DFT results

Compound	Symmetry	Theory	Result
Cs₃Ag₂MnCl₈ (cesium silver manganese chloride)	P3̄m1, trigonal	r2SCAN+U+rVV10	mean Bader basin volume (Cs) 37.9 Å³; mean Bader basin volume (Ag) 23.6 Å³; mean Bader basin volume (Mn) 10.2 Å³; mean Bader basin volume (Cl) 31.9 Å³
Ru-Rh-Pt compound RuRh₂Pt₂	Immm, orthorhombic	DFT (r2SCAN)	mean Bader basin volume (Ru) 13.4 Å³; mean Bader basin volume (Rh) 13.5 Å³; mean Bader basin volume (Pt) 15.5 Å³
LiPaU₂S₄ (lithium protactinium uranium sulfide)	P2/m, monoclinic	DFT (r2SCAN)	mean Bader charge (Li) 0.91 e; mean Bader charge (Pa) 1.83 e; mean Bader charge (U) 1.61 e; mean Bader charge (S) -1.49 e
Ba2IrPtZn6	Fm-3m	DFT (r2SCAN)	formation energy -0.47 eV per atom
Zr-Co-Pt compound Zr₅Co₂Pt	I4/mcm, tetragonal	DFT (r2SCAN)	states at Fermi level with spin-orbit coupling 1.05 per eV per atom; cohesive energy with spin-orbit coupling 5.70 eV/atom
Ca₃Mg₂Sb₄ (calcium magnesium antimonide)	C2/m, monoclinic	r2SCAN+rVV10	states at the Fermi level per eV per atom of its element (Ca 3d) 0.077; states at the Fermi level per eV per atom of its element (Sb 5s) 0.011; states at the Fermi level per eV per atom of its element (Sb 5p) 0.18
FPbS	Cmce, orthorhombic	r2SCAN+rVV10	formation energy -1.48 eV per atom
PrGdCl3	C2/m	r2SCAN+rVV10	electron mass (along b) 1.8 m_e; electron mass (along c) 6.8 m_e; electron mass (normal to the bc plane) 16 m_e